{"compound": "orthorhombic SrSc2S3O", "space_group": "Cmc21, #36", "method": "vdW-DF", "remark": "doubtful: it includes the strain energy of another functional's geometry", "excess enthalpy over a mechanical mixture of Cmcm SrSc2O4 and Cmcm SrSc2S4 [meV atom⁻¹]": 77.16}